When a film of CuPd(110) on Ca-terminated orthorhombic perovskite-structured CaTiO3(010) is calculated with r²SCAN+rVV10 with HSE06 band edges, the electron barrier height is 1.52 eV.

We ran r²SCAN+rVV10 with HSE06 band edges on cubic Ir(110)/cubic BAs(110) (remark: this method failed a lab check: a barrier's change between two metals on one substrate) and found that its electron barrier height is 1.25 eV and its hole barrier height is 0.504 eV.

When A15 Nb3Au(111)/zircon TbVO4(100) is calculated with r²SCAN+rVV10 with HSE06 band edges (remark: this method failed a lab check: a barrier's change between two metals on one substrate; 4f levels left out), the electron barrier height is 0.403 eV and the hole barrier height is 4.05 eV.

When monolayer phosphorene on Sn(101) is calculated with r²SCAN+rVV10 with HSE06 band edges (remark: this method failed a lab check: a barrier's change between two contacts, against spectra), the electron barrier height is 0.431 eV and the hole barrier height is 1.09 eV.